Simulation summary

Mg-substituted polar orthorhombic HfO2 with Mg on 3.12% of cation sites and 1.56% of the O sites vacant to compensate it, clamped to the polar phase's (111) plane at +1% biaxial strain, in its own lowest orientation, one quasi-random Hf31MgO63 cell | r2SCAN+rVV10 (remark: not checked against measurements) | shortest cell edge in the pseudocubic setting 5.040 angstrom | intermediate pseudocubic lattice parameter 5.068 angstrom | largest pseudocubic lattice parameter 5.249 angstrom
Mg:Hf0.5Zr0.5O2 in the antipolar Pbca phase, 3.12 cation% Mg, with compensating V_O on 1.56% of O sites, clamped to the polar phase's (001) plane at -1% biaxial strain, in its own lowest orientation, one quasi-random Zr16Hf15MgO63 cell | LDA (remark: not checked against measurements) | shortest cell edge in the pseudocubic setting 4.946 angstrom | intermediate pseudocubic lattice parameter 5.054 angstrom | largest pseudocubic lattice parameter 5.136 angstrom
tetragonal (P42/nmc) Hf0.75Zr0.25O2 with uncompensated vacancies on 6.25% of the O sites, stress-free, one quasi-random Hf24Zr8O60 cell | r2SCAN+rVV10 (remark: not checked against measurements) | shortest cell edge in the pseudocubic setting 5.054 angstrom | intermediate pseudocubic lattice parameter 5.057 angstrom | largest pseudocubic lattice parameter 5.158 angstrom
tetragonal (P42/nmc) Hf0.5Zr0.5O2 co-doped with 3.12 at.% Mg and 3.12 at.% W (cation basis), stress-free, one quasi-random Hf15Zr15MgWO64 cell | r2SCAN+rVV10 (remark: not checked against measurements) | shortest cell edge in the pseudocubic setting 5.060 angstrom | intermediate pseudocubic lattice parameter 5.063 angstrom | largest pseudocubic lattice parameter 5.200 angstrom
antipolar orthorhombic (Pbca) ZrO2 with Sm on 6.25% of the cation sites and compensating vacancies on 1.56% of the O sites, stress-free, one quasi-random Zr30Sm2O63 cell | LDA (remark: not checked against measurements) | shortest cell edge in the pseudocubic setting 5.009 angstrom | intermediate pseudocubic lattice parameter 5.065 angstrom | largest pseudocubic lattice parameter 5.227 angstrom
Al:HfO2 in the antipolar Pbca phase, 6.25 cation% Al, with compensating V_O on 1.56% of O sites, clamped to the polar phase's (001) plane at -2% biaxial strain, in its own lowest orientation, one quasi-random Hf30Al2O63 cell | PBEsol (remark: not checked against measurements) | shortest cell edge in the pseudocubic setting 4.898 angstrom | intermediate pseudocubic lattice parameter 5.114 angstrom | largest pseudocubic lattice parameter 5.193 angstrom
tetragonal P42/nmc HfO2 with In substituting 12.5% of the cation sites and charge-compensating vacancies on 3.12% of the O sites, stress-free, one quasi-random Hf28In4O62 cell | r2SCAN+rVV10 (remark: not checked against measurements; the tetragonal cell is distorted, and is tetragonal only on average) | shortest cell edge in the pseudocubic setting 5.074 angstrom | intermediate pseudocubic lattice parameter 5.081 angstrom | largest pseudocubic lattice parameter 5.127 angstrom
undoped tetragonal ZrO2 (P42/nmc) with charge-uncompensated vacancies on 1.56% of O sites, stress-free, Zr32O63 cell | r²SCAN (remark: not checked against measurements) | shortest cell edge in the pseudocubic setting 5.090 angstrom | intermediate pseudocubic lattice parameter 5.090 angstrom | largest pseudocubic lattice parameter 5.220 angstrom